When an orthorhombic (Pca2_1) Hf₀.₅Zr₀.₅O₂(001) ferroelectric capacitor with Ti-terminated TiN(111) electrodes at zero bias (t = 8 cation layers, ordered alloy, B1 TiN strain-matched to the film, abrupt monodomain model, P = 0 for cubic fluorite, 1/2 excess F per outermost cation at the top interface, P pointing from bottom to top) is calculated with r2SCAN+rVV10 (remark: not checked against measurements), the out-of-plane polarization in the film's middle as a share of the bulk's is 97 %.

We ran r2SCAN+rVV10 on an orthorhombic (Pca2_1) ZrO₂(001) ferroelectric capacitor with Mo-terminated MoN(0001) electrodes at zero bias (single-domain film of 8 cation layers, sharp interfaces, MoN (NiAs structure) strained to the film lattice, P relative to cubic fluorite) (remark: not checked against measurements; the electrode is strained by up to 7.6%) and found that its out-of-plane polarization in the film's middle as a share of the bulk's is 117 %.